First-principles data

Q: What does DFT (PBEsol) give for a single Bi atom adsorbed on Pt(111) (remark: the same calculation in r2SCAN+rVV10 missed its lab check on metal adatoms)?
A: The E_ads (vs. isolated atom, negative = bound) is -4.790 eV.

Task: estimate the r²SCAN + Landauer transport result for Mn replacing Al at the Σ = 3 (112)[11̄0] symmetrical tilt grain boundary in Cu3Au-type Al₃Sc (0.61 solute atoms per nm²) (remark: this method missed its lab check on pure metals' clean boundaries; what a magnetic solute adds depends strongly on the functional; may not be converged).
Answer: solute-induced increase in specific grain boundary resistance 0.090 fΩ m², Sharvin-corrected specific resistance 1.86 fΩ m², mean electron reflectance 51.1 % and area-normalized Landauer conductance 0.2745 ×10¹⁵ S/m²

Task: estimate the transition-state theory on HSE06-D3(BJ)//r²SCAN+rVV10 result for the etch step (*N)SiF3 + Cl(g) → *N• + SiClF3(g) (Cl• breaking the last Si-N back bond, from the Si side; once the site has reacted with 2 HF) on amorphous Si3N4 with 4.3 F and 4.3 NH per nm² (at a site where one Si atom starts bonded to F at 1.57, F at 1.58, F at 1.58, N at 1.67 Å, 1.16 nm² cell) (remark: this method missed its lab check on barriers; a higher saddle may lie on the way; its edge-sharing tetrahedra may be unusually reactive; one patch of a glass that a learned potential made; one site of one small amorphous model; semilocal DFT tends to lower or remove radicals' barriers; the products lie above the transition state; the surface is metastable, as it has a lower form).
Answer: log10 of the rate constant (s⁻¹) from the adsorbed state at 25 °C -7.4, log10 of the rate constant (s⁻¹) from the adsorbed state at 250 °C 1.2 and log10 of the rate constant (s⁻¹) from the adsorbed state at 600 °C 5.9

Q: What does RPBE on rescaled r²SCAN geometries give for interstitial argon diffusion in titanium silicide (TiSi₂) (Cmcm) (on the way Ar takes a site of Si and pushes that atom out) (remark: not checked against measurements; the lowest interstitial has a host atom off its site, which may take a high barrier to reach; the small cell strains the interstitial, raising its energy; the small cell strains the saddle, raising its energy; one hop wasn't confirmed by a DFT saddle, so a barrier may be higher; a lower path may have been missed; reaching this path from the most stable site may cost more)?
A: The diffusion barrier along [001] without ZPE correction is 0.81 eV and the diffusion barrier along [001] with r2SCAN zero-point correction is 0.79 eV.

Task: estimate the r²SCAN molecular dynamics result for one impact of a neutral 5 eV Cl atom on amorphous SiO₂ with a free OH surface concentration of 1.4 × 10¹⁴ cm⁻² (incident along the normal, on a line that passes 0.34 Å from O 0.6 Å below the top and 1.46 Å from Si 1.2 Å below the top, slab at 0 K, depths below the host's highest atom, negative above it) (remark: one trajectory, not a mean; a learned potential made the glass).
Answer: depth of the projectile at t = 112.1 fs -0.14 angstrom, depth of the projectile at t = 152.6 fs -0.07 angstrom, depth of the projectile at t = 193.1 fs 0.01 angstrom and depth of the projectile at t = 233.6 fs -0.23 angstrom

Q: What does transition-state theory on HSE06-D3(BJ)//r²SCAN+rVV10 give for the etch step (*Ge)GeH(OH)2 + HCl(g) → *GeH + GeHCl(OH)2(g) (HCl breaking the last Ge-Ge back bond) on Ge(111) with a monolayer of H (one on each outermost Ge atom) (1.25 nm² cell) (remark: r2SCAN+rVV10 missed its lab check on barriers)?
A: The base-10 logarithm of the reaction rate in s⁻¹ per unoccupied site, starting from the gaseous reactant at 1 Torr and 25 °C is -17.1, the base-10 logarithm of the reaction rate in s⁻¹ per unoccupied site, starting from the gaseous reactant at 1 Torr and 250 °C is -8.8, the base-10 logarithm of the reaction rate in s⁻¹ per unoccupied site, starting from the gaseous reactant at 1 Torr and 600 °C is -4.3, the log10 of the rate constant in s⁻¹ for reaction from the adsorbed state at 25 °C is -13.3, the log10 of the rate constant in s⁻¹ for reaction from the adsorbed state at 250 °C is -2.4 and the log10 of the rate constant in s⁻¹ for reaction from the adsorbed state at 600 °C is 3.4.

Task: estimate the r2SCAN meta-GGA result for the Ta_{Mg} defect in ordered Mg₀.₁₂₅Zn₀.₈₇₅Se (F4̄3m) (an ordered alloy).
Answer: r_min(Ta–Se), charge state q = +3 2.41 angstrom, Ta dopant offset from the lattice site at q = +3 0.02 angstrom, r_min(Ta–Se), charge state q = +2 2.46 angstrom, Ta dopant offset from the lattice site at q = +2 0.02 angstrom, r_min(Ta–Se), charge state q = +1 2.52 angstrom and Ta dopant offset from the lattice site at q = +1 0.01 angstrom

Q: What does ωB97M-V//ωB97X-D3(BJ) give for the gas-phase dissociation WO2(NEt2)2⁻ → WO(NEt2)2 + O⁻ (remark: not checked against measurements)?
A: The dissociation energy at 0 K is 6.23 eV.